| formula | system | functional | result |
|---|---|---|---|
| transition state of the gas-phase reaction MoH2Cp2 + SiH(OSiH3)3 → MoH(Si(OSiH3)3)Cp2 + H2 | singlet path; second reactant: a molecular model of a hydride; surface modeled: silica | ωB97X-D3(BJ) | Mo-H distance (breaking bond) 2.43 Å; Mo-H Mayer bond order (breaking bond) 0.15; H-Si distance (breaking bond) 2.67 Å; H-Si Mayer bond order (breaking bond) 0.00; Mo-Si distance (forming bond) 2.45 Å; Mo-Si Mayer bond order (forming bond) 0.89 |
| bimolecular gas-phase exchange Mo(CH2CHCH2)4 + AlH3 → MoH(CH2CHCH2)3 + AlH2(CH2CHCH2) | - | ωB97X-D3(BJ) | Mo-H distance (new bond in the first product) 1.68 Å; Mo-H Mayer bond order (new bond in the first product) 0.90; Hirshfeld charge on the Mo in the first product 0.49 e; Al-C distance (new bond in the second product) 2.01 Å; Al-C Mayer bond order (new bond in the second product) 1.56; Hirshfeld charge on the Al in the second product 0.39 e |